Simulation summary

crystal & space group & theory & result \\
\hline
orthorhombic Rb$_{2}$Li$_{3}$InO$_{4}$ & #72 & DFT (r2SCAN) & crystal density 4.15 g/cc; energy relative to competing phases 33 meV/atom; cohesive energy per atom 3.74 eV/atom \\
rhombohedral Pr$_{3}$ZnPO$_{4}$ & #166 & DFT (r2SCAN) & crystal density 6.33 g/cc; energy relative to competing phases 31 meV/atom \\
Ac2ScSiAs & P4/nmm & DFT (r2SCAN) & crystal density 6.53 g/cc; energy relative to competing phases 40 meV/atom; cohesive energy per atom 4.78 eV/atom; electronic density of states at the Fermi level N(E$_{F}$) 0.50 per eV per atom \\
RaTe & Fm-3m & r2SCAN+rVV10 & crystal density 6.26 g/cc; cohesive energy per atom 4.08 eV/atom \\
cubic Ra$_{2}$PdAu & #225 & DFT (r2SCAN) & crystal density 9.52 g/cc; energy relative to competing phases 65 meV/atom; cohesive energy per atom 3.15 eV/atom; electronic density of states at the Fermi level N(E$_{F}$) 0.47 per eV per atom \\
monoclinic Hg$_{2}$CrO$_{4}$ & #13 & r2SCAN+rVV10 & crystal density 7.00 g/cc; energy relative to competing phases 30 meV/atom; cohesive energy per atom 3.59 eV/atom \\
LuPtP & P-6m2 & DFT (r2SCAN) & crystal density 12.22 g/cc; energy relative to competing phases -23 meV/atom; cohesive energy per atom 5.88 eV/atom; electronic density of states at the Fermi level N(E$_{F}$) 0.32 per eV per atom \\
LiVO2(OH)2 & Fdd2 & DFT (r2SCAN) & crystal density 2.76 g/cc; energy relative to competing phases 70 meV/atom; cohesive energy per atom 4.69 eV/atom \\